First-principles data

r2SCAN gives Ga3Al2P3S3 (Pmm2, #25) an elastic constant (C11) of 145 GPa, an elastic constant (C12) of 13.4 GPa, an elastic constant (C13) of 39.8 GPa, an elastic constant (C22) of 123 GPa, an elastic constant (C23) of 36.1 GPa and an elastic constant (C33) of 91.5 GPa.
r2SCAN gives Hf3SnO8 (P2, #3) an elastic constant (C46) of -3.7 GPa.
r2SCAN+U and HSE06 gives cubic Ni3B7O13I boracite an elastic constant (C11) of 348 GPa, an elastic constant (C12) of 84.5 GPa and an elastic constant (C44) of 70.0 GPa.
r2SCAN gives orthorhombic beryllium silicon nitride (Pna2_1, #33) an elastic constant (C11) of 528 GPa, an elastic constant (C12) of 125 GPa, an elastic constant (C13) of 79.6 GPa, an elastic constant (C22) of 490 GPa, an elastic constant (C23) of 78.7 GPa and an elastic constant (C33) of 543 GPa.